Calculated properties

r2SCAN+D3(BJ) run on Bi2Sb2STe5 in Cm, neutral Sb interstitial, 30-atom cell, μ_i = μ_i(pure element) (remark: doubtful: it includes the strain energy of another functional's geometry) finished: E_form = 2.10 eV
DFT (LDA) run on SnGe2 in P-3m1, neutral Sn vacancy defect, Ge-rich limit, 24-atom supercell finished: E_form = 2.72 eV
DFT-PBEsol run on HfWTi2O8 in Cmm2, neutral antisite Hf on the Ti sublattice (site 1 of 2), 24-atom cell, μ_i = μ_i(pure element) (remark: doubtful) finished: E_form = -1.12 eV
SevenNet-l3i5 (machine-learned potential) run on CaFCl in P63/mmc, neutral F vacancy defect, 24-atom cell, μ_i = μ_i(pure element) finished: E_form = 5.69 eV